Simulation summary

At the DFT-r2SCAN level, V_In⁰ (site 2 of 2) in CsRbIn2O2 (space group Cm, #8) (36-atom simulation cell) shows an avg. 1NN radial relaxation around the defect (+ outward, − inward) of 0.231 Å and a largest host-atom relaxation distance of 0.291 Å.